Computed values

compound; system; theory; remark; mean Br-Si ICOHP for added Br bonded to 1 Si [eV]; average covalent bond order ICOBI between Br and Si for newly added Br bonded to 1 Si
amorphous Si₃N₄ with NH₂ and NH (rearranged, 1.7 NH₂/nm² replaced by Br); in-plane supercell area: 1.16 nm2; r²SCAN+rVV10; "from a provisional projection; one patch of a glass that a learned potential made"; -5.83; 0.77
initially bare Si0.5Ge0.5(100), with buckled dimers (p(2×2)), after adsorbing 3.3 Br per nm²; in-plane supercell area: 1.23 nm2; r²SCAN+rVV10; "from a provisional projection; one random arrangement of the alloy"; -6.14; 0.90